DFT results

When interstitial O at the Σ3 (112)[1$\bar{1}$0] symmetric tilt grain boundary in RuAl with the CsCl structure (1 solute atom per 0.87 nm²) is calculated with GGA-PBEsol (remark: not checked against measurements), the ground-state-site segregation energy from an interstitial site in bulk RuAl (negative if energetically favourable) is -0.58 eV.
We ran GGA-PBEsol on RuAl(110) / TiN(111) (Ti-terminated) coincidence interface containing interstitial N (1.64 nm² of interface per solute atom, surface cell ratio 13:21, relative rotation 11.3°, residual TiN strain 1.7% / -1.2%) (remark: not checked against measurements; an idealized interface, with no sites tried inside the TiN) and found that its ground-state-site segregation energy from an interstitial site in bulk RuAl (negative if energetically favourable) is -2.33 eV.